Computed values

| Crystal | Space group | System | Theory | Energy relative to the unstrained cell [meV/atom] | Mean in-plane stress, positive in tension [GPa] |
|---|---|---|---|---|---|
| ScInN2 | P3m1 | -1.5% biaxial strain in the (0001) plane | PET-OMat-S+D3(BJ) (machine-learned potential) | 4.699 | -3.408 |
| Ti2Si3C5 | R3m | +3% biaxial strain in (0001), no Poisson relaxation | MACE-MPA-0 (machine-learned potential) | 28.12 | 11.85 |